DFT results

Compound  Space group  Case  Method  Remark  Result
In2ScN3  Immm, #71  (010) slab, film thickness 9.3 Å  HSE06  -  IP 4.52 eV
Al3Ga2In2Sb7  P1, #1  neutral antisite gallium on the indium sublattice (site 1 of 2), relative to the pure elements, supercell of 28 atoms  HSE06  doubtful: it includes the strain energy of another functional's geometry  formation energy -0.02 eV
NbZr4N4  I4/m, #87  (100) slab, film thickness 3.5 Å  r2SCAN+D3(BJ)+SOC  -  density of states N(E) averaged over approximately EF ± 0.2 eV 0.750 states/eV per atom
In5Ag  I4/mcm, #140  lead incorporated on the indium sublattice (9-fold site), 1 out of 20  r2SCAN  doubtful  substitutional energy 0.22 eV
BiScO3  P2_1/c, #14  (100) slab, film thickness 13.0 Å  HSE06  -  surface energy per unit area 0.43 J/m^2
HfZrCoSi2  C2/m  -  PET-OMat-S (machine-learned potential)  -  shear modulus (VRH average) 97.56 GPa; E_Hill 242.9 GPa; ν_VRH 0.245; longitudinal wave velocity of the polycrystalline aggregate 5.976 km s⁻¹; polycrystalline transverse sound velocity 3.474 km s⁻¹; θD^el 457.2 K
LaMo6Se8  R-3  -  r2SCAN+SOC  -  density of states N(E) averaged over approximately EF ± 0.4 eV 0.321 states/eV per atom
Ag2PtSr5  P-1, #2  palladium incorporated on the platinum sublattice, 1 out of 4  HSE06  doubtful: it includes the strain energy of another functional's geometry  substitutional energy 0.56 eV